First-principles data

Formula & Case & Functional & Remark & Result \\
\hline
(101) surface of α-cristobalite SiO$_{2}$ with 4.9 Q³ silanols/nm² & band of the C-H stretch of CH2 bonded to C and N (the higher in wavenumber of 2 such; 7 modes per cell) at the reacting site after the step O-H* + Hf(NEt2)4 → O-Hf(NEt2)3* + HNEt2, 1.6 nm² surface cell & PBEsol & not checked against measurements; the product may have lower forms & infrared intensity (per cell, field normal to the surface) 11 km/mol \\
otherwise hydrogen-terminated Si(110) surface & band of the Si-O stretch of OH bonded to Si (mixed with the bend of OH bonded to Si; motion of the slab's own bonds; one mode per cell) at the reacting site after the step H2O(g) → OH* + H* (at two bonded surface atoms (bare Si and bare Si)), 1.3 nm² surface cell & PBEsol & not checked against measurements; the product may have lower forms; rough, from few k-points & infrared intensity (per cell, summed over both in-plane directions) 66 km/mol \\